Q: What does GGA-PBEsol give for a Ti-for-vanadium substitution (Ti_V) in cubic FeV2O4 (1 out of 8)?
A: The D(E) averaged from about 0.4 eV below to about 0.4 eV above E_F is 0.764 states/eV per atom, the spin polarisation in the vicinity of the Fermi level is -78.16 %, the net spin magnetisation per cell is 1.445 Bohr magnetons and the largest single-site spin moment (m_max) is 3.125 Bohr magnetons.

Task: estimate the HSE12 result for Cu substituting for Ir in Y5Ir2 (P-1) (1 in 8).
Answer: D(E) averaged from about 0.4 eV below to about 0.4 eV above E_F 0.754 states/eV per atom